DFT results

- FeNiB (space group Ima2), (010) surface, 10.0 Å film: DFT-PBEsol E_surf 3.21 J/m^2
- rutile-type ZrO2 (space group P42/mnm), (100) surface, 12.3 Å film: MACE-MPA-0+D3(BJ) (machine-learned potential) E_surf 1.34 J/m^2 [observed: ZrO2 (monoclinic, P21/c): mean surface energy 2.9 J/m² (surface enthalpy, hydrated surface, averaged over facets, calorimetry on nanoparticles)]
- TiGeSb (space group #129), (100)-oriented surface, 9.2 Å thick film: SevenNet-0 (machine-learned potential) E_surf 0.96 J/m^2
- YNbO4 (yttrium orthoniobate) (space group #4), (100)-oriented surface, 5.1 Å thick film: DFT-r2SCAN (remark: doubtful) E_surf 1.05 J/m^2
- HfSe (space group #187), (11-20)-oriented surface, 8.7 Å thick film: DFT-r2SCAN E_surf 1.59 J/m^2
- Ga4AlP2As3 (space group #160), (11-20)-oriented surface, 7.9 Å thick film: DFT-PBEsol E_surf 0.75 J/m^2
- ordered Hf1.5Ti0.5N (space group #38), (010)-oriented surface, 3.7 Å thick film: PET-OMat-S (machine-learned potential) E_surf 2.20 J/m^2
- HfZr2N3 (space group #139), (110)-oriented surface, 6.9 Å thick film: rev-vdW-DF2 (remark: doubtful: it includes the strain energy of another functional's geometry) E_surf 1.81 J/m^2